Calculated properties

## Si3H8 adsorbed on silicon-terminated NiSi2(111) after deposition of 15.6 at./nm² of silicon, 1.15 nm² surface supercell
optB88-vdW//rev-vdW-DF2 results
remark: the same calculation in rev-vdW-DF2 missed its lab check on clean surfaces
adsorption energy (negative if bound): -0.55 eV
change in adsorption energy from the clean surface (positive if weaker): 0.09 eV

## Ta(NMe2)5 adsorbed on fluorinated bixbyite Y2O3(111), with 3.1 bridging F per nm², coverage 0.52 × 10¹⁴ cm⁻², molecular state
ωB97M-V//r²SCAN+rVV10 results
remark: not checked against measurements
adsorption energy (negative if bound): -1.51 eV

## I adatom on Si-terminated NbSi2(10-12) at an Si precoverage of 13.7 nm⁻², 1.53 nm² surface supercell
r²SCAN+rVV10//rev-vdW-DF2 results
remark: the same calculation in rev-vdW-DF2 missed its lab check on clean surfaces; the surface itself rearranges; the layer has a lower arrangement that the search missed
adsorption energy (negative if bound): -2.74 eV
change in adsorption energy from the clean surface (positive if weaker): 0.15 eV

## Si2Cl6 adsorbed on silicon-terminated CoSi2(111) after deposition of 16.1 at./nm² of silicon, 1.12 nm² surface supercell
RPBE//rev-vdW-DF2 results
remark: the same calculation in rev-vdW-DF2 missed its lab check on clean surfaces
adsorption energy (negative if bound): 0.40 eV
change in adsorption energy from the clean surface (positive if weaker): 0.03 eV

## CH3 adsorbed on Ru/Si-terminated CsCl-type RuSi(110) precovered with 6.2 CO per nm², 0.97 nm² cell
r²SCAN+rVV10//rev-vdW-DF2 results
remark: the same calculation in rev-vdW-DF2 missed its lab check on clean surfaces; the surface itself rearranges
adsorption energy (negative if bound): -2.01 eV
change in adsorption energy from the clean surface (positive if weaker): -0.33 eV

## SiH3N(CH3)2 on Si-terminated Mo3Si(110) with a preadsorbed CO density of 3.0 × 10¹⁴ cm⁻², 1.35 nm² surface supercell
optB88-vdW//rev-vdW-DF2 results
remark: the same calculation in rev-vdW-DF2 missed its lab check on clean surfaces
adsorption energy (negative if bound): -2.15 eV
change in adsorption energy from the clean surface (positive if weaker): -0.05 eV

## CH3 on Al/Ni-terminated NiAl(110) in the presence of preadsorbed CH2CHCH2 (3.2 × 10¹⁴ cm⁻²), 0.94 nm² surface supercell
optB88-vdW//rev-vdW-DF2 results
remark: the same calculation in rev-vdW-DF2 missed its lab check on clean surfaces
adsorption energy (negative if bound): -1.66 eV
change in adsorption energy from the clean surface (positive if weaker): -0.07 eV

## N adatom on clean InAs(110), adsorbate surface density 0.64 × 10¹⁸ m⁻²
r²SCAN+rVV10 results
remark: this method missed its lab check; a bond of the surface opens
adsorption energy (negative if bound): -2.78 eV
adsorption energy (against half a free N2 molecule): 2.01 eV

## Mo(CH2CHCHCH2)3 adsorbed on Mo(110) precovered with 11.4 H per nm², 1.75 nm² cell
rev-vdW-DF2 results
remark: this method missed its lab check on clean surfaces
adsorption energy (negative if bound): -3.19 eV

## Si3H8* on CO-precovered Si-terminated t-WSi2(112) (9.6 CO per nm²), 1.24 nm² surface supercell
r²SCAN+rVV10//rev-vdW-DF2 results
remark: the same calculation in rev-vdW-DF2 missed its lab check on clean surfaces; the surface itself rearranges; the layer rearranges into a lower form than its reference; the layer has a lower arrangement that the search missed; the search may have missed a lower arrangement of the layer; may include a further rebuilding of the surface; the layer is metastable
adsorption energy (negative if bound): -0.41 eV
change in adsorption energy from the clean surface (positive if weaker): 0.12 eV

## Ni(iPr-amd)2 adsorbed on Ni/Si-terminated NiSi(111) precovered with 2.6 H per nm², 1.54 nm² cell, iPr-amd: N,N'-diisopropylacetamidinate
rev-vdW-DF2 results
remark: this method missed its lab check on clean surfaces; the layer rearranges into a higher form than its reference, and a lower one may exist
adsorption energy (negative if bound): -3.51 eV

## Ti(C6H6)2 adsorbed on Si-terminated C54-TiSi2(111) precovered with 8.8 Si per nm², 1.82 nm² cell
r²SCAN+rVV10//rev-vdW-DF2 results
remark: the same calculation in rev-vdW-DF2 missed its lab check on clean surfaces; the search may have missed a lower arrangement of the layer
adsorption energy (negative if bound): -2.25 eV
change in adsorption energy from the clean surface (positive if weaker): -1.09 eV

## MeOH adsorbed on bare IrO2(110), coverage 0.83 per nm², intact
RPBE results
remark: the same calculation in r2SCAN+rVV10 missed its lab check; the thin slab distorts
adsorption energy (negative if bound): -1.20 eV

## CH3OH on CH3-precovered Ru(0001) (5.9 CH3/nm²), 1.02 nm² surface supercell
optB88-vdW//rev-vdW-DF2 results
remark: the same calculation in rev-vdW-DF2 missed its lab check on clean surfaces
adsorption energy (negative if bound): -0.63 eV
change in adsorption energy from the clean surface (positive if weaker): 0.15 eV

## Si2H6 adsorbed on Ni-terminated δ-Ni2Si(100) (axes b < a < c) precovered with 2.9 PF3 per nm², 1.05 nm² surface supercell
RPBE//rev-vdW-DF2 results
remark: the same calculation in rev-vdW-DF2 missed its lab check on clean surfaces; the layer rearranges into a higher form than its reference, and a lower one may exist; it may split as it lands
adsorption energy (negative if bound): -1.46 eV
change in adsorption energy from the clean surface (positive if weaker): 0.59 eV

## OH adsorbed on fluorinated α-Al2O3(0001), with 5.1 terminal F and 5.1 bridging F per nm², coverage 0.73 per nm², intact
r²SCAN+rVV10 results
remark: not checked against measurements
adsorption energy (negative if bound): -1.08 eV